Simulation summary

| Crystal | Symmetry | System | Functional | Theoretical E_gap [eV] | measured |
|---|---|---|---|---|---|
| Ga₃P₂As | P3m1 | - | HSE06@PBE | 2.04 | - |
| (10-11)-oriented AgAl surface | R-3m | 7.7 Å film | DFT-PBE | 0.00 | - |
| TiO2 | P3121 | (10-11) surface, 3.9 Å film | DFT-PBEsol | 2.67 | bulk TiO2 (phase not stated): band gap 3.2 eV (bulk) |
| (110)-oriented Ti₃MoCo₂ surface | Fmm2 | 4.3 Å film | DFT (LDA) | 0.00 | - |
| Sc₂InN₃ | I4/mmm | - | DFT-PBE | 0.59 | - |
| (010)-oriented ordered Hf₀.₅Zr₀.₅O₂ surface | Cmmm | 13.8 Å film | DFT-PBE | 3.45 | - |
| aluminum arsenide | - | (110)-oriented slab, about 14 Å thick, with P for the outermost As | DFT-PBEsol | 0.74 | - |
| BaCeO3 | Pnma | - | DFT-HSE06 | 4.15 | band gap 3.2 eV (perovskite) |
| (110)-oriented D03 Fe₃Ga surface | Fm-3m | 8.0 Å film | DFT-r2SCAN | 0.00 | - |
| Li2CaNb2O7 | Cmcm | - | HSE06@PBE | 3.94 | - |
| ordered AlSe₀.₅S₀.₅ | P-3m1 | nanosheet, 1 layer | HSE06@PBE | 2.86 | - |
| SnBiSbTe₄ | R3m | - | LAK | 0.42 | - |